Simulation summary

crystal; theory; result
Rh on Rh(100), at 470 K and 0.01 ML/s; VASP (PBE); "terrace diffusion barrier E_d 0.800 eV; step-descent barrier 1.03 eV; log10 of the island density in cm⁻² 12.53; uncoated seed fraction at a nominal thickness of 1 ML 31.4 %; fraction of atoms exchanged into the seed layer 0.0 %"
Pd epilayer grown at 0.001 monolayers/s on a −2%-strained Pd(100) substrate held at 368 K; VASP (PBE); "terrace diffusion barrier E_d 0.698 eV; log10 of the island density in cm⁻² 12.24; uncoated seed fraction at a nominal thickness of 1 ML 32.5 %; fraction of atoms exchanged into the seed layer 0.0 %"
Cu overlayer formed on Rh(100) at T = 300 K and F = 0.01 ML s⁻¹; VASP (PBE); "terrace diffusion barrier E_d 0.561 eV; step-descent barrier 0.402 eV; log10 of the island density in cm⁻² 12.83; uncoated seed fraction at a nominal thickness of 1 ML 7.69 %; fraction of atoms exchanged into the seed layer 0.0 %"